DFT results

With GW (G₀W₀@r2SCAN), we obtain for a neutral sulfur monovacancy (V(S)) in Hg₆S₂Se₃Te [#115] (24-atom simulation cell) a calculated largest gap near EF of 0.836 eV and a calculated gap between the highest occupied and lowest unoccupied levels of 0.836 eV.

Calculations on Fe substituting for Ti (site 2 of 2) in ZrTi4N2 [R-3m] (1 in 16) with r2SCAN yield a cell length a of 2.999 angstrom, a c lattice constant of 37.20 angstrom, an average nearest-neighbor distance at the 3-coordinate dopant site of 2.095 angstrom and a lattice volume change on a per-atom basis of -0.755 %.

With r2SCAN, we obtain for Y6Ir3Co2NiZn3 [Imm2] an average distance between Ni and its 10 nearest neighbours of 2.836 angstrom.

Calculations on V6RhNi [Pm-3] with MS-B86bl yield a calculated Eg of 0.00 eV.